DFT results

Task: estimate the MACE-MPA-0 (machine-learned potential) result for orthorhombic perovskite BTO (uniaxial [100] strain of +4.5%, laterally clamped).
Answer: energy relative to the unstrained structure 18.77 meV per atom and longitudinal stress in uniaxial tension (+) or compression (−) 9.136 GPa

Task: estimate the PET-OMAD-S (machine-learned potential) result for GaAlPSb (Pmm2) (+2.25% shear strain between [010] and [001]).
Answer: energy relative to the unstrained structure 1.645 meV per atom and τ<sub>shear</sub> 0.959 GPa

Task: estimate the PET-OMat-S (machine-learned potential) result for MnZnO3 (R32) (+3% biaxial strain in the (0001) plane).
Answer: energy relative to the unstrained structure 17.62 meV per atom and mean in-plane stress (negative in compression) 8.966 GPa

Q: What does PBE give for a 2D slab of AlTaSe<sub>2</sub>Te<sub>2</sub> (uniaxial ε = -3% along the shortest lattice translation) (remark: doubtful)?
A: The energy relative to the unstrained structure is 5.543 meV per atom.

Q: What does PET-OMat-S (machine-learned potential) give for iron(III) tantalate (FeTaO<sub>4</sub>) (P2<sub>1</sub>/c) (+2.4% [100] uniaxial strain)?
A: The energy relative to the unstrained structure is 3.313 meV per atom and the longitudinal stress in uniaxial tension (+) or compression (−) is 4.204 GPa.

Q: What does PBEsol give for L12 PdAu<sub>3</sub> (Pm-3m) (-3% [001] uniaxial strain)?
A: The energy relative to the unstrained structure is 2.524 meV per atom and the longitudinal stress in uniaxial tension (+) or compression (−) is -1.358 GPa.

Q: What does PBEsol give for Al<sub>2</sub>CTe (R3m) (shear strain of +1.5% between the [1-100] and [0001] directions)?
A: The energy relative to the unstrained structure is 0.272 meV per atom and the τ<sub>shear</sub> is 0.260 GPa.

Q: What does PET-OMAD-S (machine-learned potential) give for GaAl3 (C2/m) (+3% biaxial strain in the (001) plane, other dimensions held)?
A: The energy relative to the unstrained structure is 13.45 meV per atom and the mean in-plane stress (negative in compression) is 4.035 GPa.

Q: What does PET-MAD-S 1.6 (machine-learned potential) give for Co3S4 (Fd-3m) (-0.75% biaxial strain in the (110) plane)?
A: The energy relative to the unstrained structure is 0.833 meV per atom and the mean in-plane stress (negative in compression) is -1.369 GPa.

Task: estimate the PET-OMat-S (machine-learned potential) result for Ga4PAs3 (I-42m) (-1.5% biaxial strain in the (001) plane).
Answer: energy relative to the unstrained structure 3.539 meV per atom and mean in-plane stress (negative in compression) -1.670 GPa

Task: estimate the PET-OMat-S (machine-learned potential) result for CrTi<sub>3</sub>ZrN<sub>5</sub> (I4mm) ((001) plane strained biaxially by -2.4%).
Answer: energy relative to the unstrained structure 21.45 meV per atom and mean in-plane stress (negative in compression) -14.87 GPa

Q: What does PET-MAD-S 1.6 (machine-learned potential) give for ZrTi<sub>3</sub>Si<sub>8</sub> (Amm2) (+1.5% [100] uniaxial strain)?
A: The energy relative to the unstrained structure is 2.226 meV per atom and the longitudinal stress in uniaxial tension (+) or compression (−) is 3.226 GPa.

Q: What does EAM (force field) give for PdAuAg<sub>6</sub> (P4/mmm) ((001) plane strained biaxially by -2.4%)?
A: The energy relative to the unstrained structure is 6.583 meV per atom and the mean in-plane stress (negative in compression) is -2.853 GPa.

Task: estimate the EAM (force field) result for NiCu<sub>7</sub> (Fm-3m) (+2% (001) biaxial strain, out-of-plane dimension fixed).
Answer: energy relative to the unstrained structure 8.551 meV per atom and mean in-plane stress (negative in compression) 5.649 GPa

Q: What does MACE-MPA-0 (machine-learned potential) give for Cu<sub>4</sub>ICl<sub>3</sub> (P-43m) ((111) plane strained biaxially by -2%)?
A: The energy relative to the unstrained structure is 3.313 meV per atom and the mean in-plane stress (negative in compression) is -1.190 GPa.

Task: estimate the PET-OMat-S (machine-learned potential) result for La<sub>2</sub>Co<sub>3</sub> (Cmce) ((001) plane strained biaxially by +2%).
Answer: energy relative to the unstrained structure 1.809 meV per atom and mean in-plane stress (negative in compression) 0.673 GPa

Q: What does r2SCAN+SOC give for BaCaTi<sub>2</sub>O<sub>6</sub> (Fm-3m) ((111) plane strained biaxially by +1.5%)?
A: The energy relative to the unstrained structure is 6.480 meV per atom and the mean in-plane stress (negative in compression) is 5.594 GPa.

Q: What does PET-OMat-S+D3(BJ) (machine-learned potential) give for HfZrSe<sub>4</sub> (I-4m2) (+3% [001] uniaxial strain)?
A: The energy relative to the unstrained structure is 2.763 meV per atom and the longitudinal stress in uniaxial tension (+) or compression (−) is 1.177 GPa.

Task: estimate the r2SCAN result for a 2D slab of ScInNb<sub>2</sub>S<sub>4</sub>Se<sub>4</sub> (biaxially strained in plane by +2%).
Answer: energy relative to the unstrained structure 5.305 meV per atom and mean in-plane 2D stress (positive = tensile) 1.147 N/m

Task: estimate the PET-OMAD-S (machine-learned potential) result for spinel zinc indate (Fd-3m) (+1% [110] uniaxial strain).
Answer: energy relative to the unstrained structure 0.572 meV per atom and longitudinal stress in uniaxial tension (+) or compression (−) 1.471 GPa

Task: estimate the PBEsol+D3 result for CuAu-type copper indium diselenide ((001) plane strained biaxially by +2%).
Answer: energy relative to the unstrained structure 3.231 meV per atom and mean in-plane stress (negative in compression) 1.059 GPa

Q: What does PBE give for InGaO<sub>3</sub> (R-3) ((0001) plane strained biaxially by +2%)?
A: The energy relative to the unstrained structure is 9.897 meV per atom and the mean in-plane stress (negative in compression) is 6.688 GPa.

Task: estimate the PBEsol result for K<sub>2</sub>PtC<sub>2</sub> (P-3m1) ((0001) plane strained biaxially by -2%).
Answer: energy relative to the unstrained structure 3.869 meV per atom and mean in-plane stress (negative in compression) -1.296 GPa

Q: What does PBEsol give for CuGaSTe (R3m) (-1% [0001] uniaxial strain)?
A: The energy relative to the unstrained structure is 0.792 meV per atom and the longitudinal stress in uniaxial tension (+) or compression (−) is -1.087 GPa.